[r2SCAN] TaN (P-6m2), WC-type structure, under a constant hydrostatic tension of 2 GPa, in tension along [2-1-10], other stresses relaxed, stress and strain counted from the hydrostatic state: separation of the tantalum–nitrogen neighbours most extended by the load at 27.5% applied tensile strain = 2.455 Å, separation of the tantalum–nitrogen neighbours most extended by the load at 30% applied tensile strain = 2.456 Å